r2SCAN+U, scaled to measurement gives Cd₃ClF₅ in No. 10 an energy of Mn²⁺'s emission from r2SCAN+U of 2.05 eV. r2SCAN+U, scaled to measurement gives orthorhombic CaTiO3 in Pnma (remark: relaxed in a mixed state, so perhaps too high) an energy of Mn²⁺'s emission from r2SCAN+U of 2.47 eV.